DFT results

## InGaZnO$_{4}$ with an amorphous structure, Zn atom (bonded to 5 O; 3.82 Å from the defect) at an O vacancy (charge +2; the missing O was bonded to 3 In and 1 Ga; nearest metals In at 2.2 Å, Ga at 2.4 Å, In at 2.4 Å, In at 2.6 Å and Ga at 3.4 Å)
r2SCAN results
remark: such values missed their lab check; a learned potential made the glass; the sign means little, as η is near 1
quadrupole coupling C_Q of ⁶⁷Zn: -8.3 MHz
field-gradient asymmetry η: 0.91